Calculated properties

AlInS3 (R3m) was studied in HSE06+D3 (remark: doubtful: two programs disagree under rev-vdW-DF2), where its calculated energy band gap equals 2.81 eV.

Within optB88-vdW, trigonal TiMo3Se7Te (P3m1, No. 156) is found to have a calculated energy band gap of 0.00 eV.